vdW-DF2 predicts that W(CO)6 over Mo(110) half covered by a (2×1) O adlayer in threefold hollows (coverage 0.89 per nm², reacted: split into WC5O5 (on Mo and O) and CO (on Mo), 1 W-C bond opened) (remark: not checked against measurements; other products may be lower) has a reactive adsorption energy relative to the gas-phase molecule (negative = exothermic) of -0.49 eV.
rev-vdW-DF2//r²SCAN+rVV10 predicts that adsorbed H2Se on β-Si3N4(0001) with surface densities of 6.0 nm⁻² NH2 and 6.0 nm⁻² NH (coverage 0.67 per nm², reacted: split into SeH (unbound) and H (on N), 1 Se-H bond opened) (remark: not checked against measurements; other products may be lower) has a reactive adsorption energy relative to the gas-phase molecule (negative = exothermic) of -0.32 eV.
rev-vdW-DF2 predicts that O3 adsorbed on TiN(111) with O occupying all sites of the next N layer (coverage 1.08 per nm², reacted: split into O (on Ti) and O2 (on Ti), 1 O-O bond opened) (remark: not checked against measurements; an idealized termination; other products may be lower) has a reactive adsorption energy relative to the gas-phase molecule (negative = exothermic) of -5.18 eV.
r²SCAN+rVV10 gives SiMe3Cl adsorbed on bare amorphous InGaZnO4 (coverage 0.86 per nm², reacted: split into SiC3H9 (on O) and Cl (on Zn), 1 Si-Cl bond opened) (remark: not checked against measurements; one small patch, and a learned potential made the glass; other products may be lower) a reactive adsorption energy relative to the gas-phase molecule (negative = exothermic) of -2.76 eV.
rev-vdW-DF2//r²SCAN+rVV10 gives XeF2 adsorbed on amorphous SiO2 with 4.1 Si-CH3 per nm² (coverage 0.69 per nm², reacted: split into Xe (unbound), CH3F (with CH3 from the surface, unbound) and F (on Si), 2 Xe-F bonds opened) (remark: not checked against measurements; one small patch, and a learned potential made the glass; other products may be lower) a reactive adsorption energy relative to the gas-phase molecule (negative = exothermic) of -6.04 eV.
r²SCAN+rVV10 predicts that CH2 adsorbed on Si(100)-(2×1), with one Cl on each dimer atom (coverage 0.85 per nm², reacted: its C on 2 Si, inserted into a surface bond, and in the surface 1 Si-Si bond opened) (remark: not checked against measurements; other products may be lower) has a reactive adsorption energy relative to the gas-phase molecule (negative = exothermic) of -4.76 eV.
r²SCAN+rVV10 predicts that HBr adsorbed on hydroxylated bixbyite In2O3(111), with 3.4 bridging OH per nm² (coverage 0.56 per nm², reacted: split into Br (on In) and H (on O), 1 Br-H bond opened) (remark: not checked against measurements; other products may be lower) has a reactive adsorption energy relative to the gas-phase molecule (negative = exothermic) of -2.18 eV.
rev-vdW-DF2//r²SCAN+rVV10 gives GaEt3 adsorbed on hydroxylated wurtzite ZnO(0001), with 5.6 bridging OH per nm² (coverage 0.92 per nm², reacted: split into GaC4H10 (on O) and C2H5 (on Zn), 1 Ga-C bond opened) (remark: not checked against measurements; the slab has an unscreened polarization field; other products may be lower) a reactive adsorption energy relative to the gas-phase molecule (negative = exothermic) of -2.05 eV.
HSE06-D3//r²SCAN+rVV10 gives adsorption structure of HBr on bare, non-hydroxylated β-Ga2O3(010) (coverage 0.73 per nm², reacted: split into Br (on Ga) and H (on O), 1 Br-H bond opened) (remark: not checked against measurements; the surface is metastable, as it has a lower form; other products may be lower) a reactive adsorption energy relative to the gas-phase molecule (negative = exothermic) of -2.99 eV.
r²SCAN+rVV10 predicts that atomic nitrogen on an amorphous Al2O3 surface with 7.2 OH groups per nm² (coverage 0.90 per nm², reacted: NH (with H from the surface, on O)) (remark: not checked against measurements; one small patch, and a learned potential made the glass; the surface is metastable, as it has a lower form; other products may be lower) has a reactive adsorption energy relative to the gas-phase molecule (negative = exothermic) of -2.18 eV.
rev-vdW-DF2 gives O2 adsorbed on bare Ni(111) (coverage 1.20 per nm², reacted: split into 2 × O (on Ni), 1 O-O bond opened) (remark: the same calculation in r2SCAN+rVV10 missed its lab check; other products may be lower) a reactive adsorption energy relative to the gas-phase molecule (negative = exothermic) of -4.77 eV.
r²SCAN+rVV10 predicts that TiCl4 adsorbed on W(110), with half a layer of O in threefold hollows (2×1) (coverage 0.88 per nm², reacted: split into TiCl3 (on O and W) and Cl (on W), 1 Ti-Cl bond opened) (remark: not checked against measurements; other products may be lower) has a reactive adsorption energy relative to the gas-phase molecule (negative = exothermic) of -2.61 eV.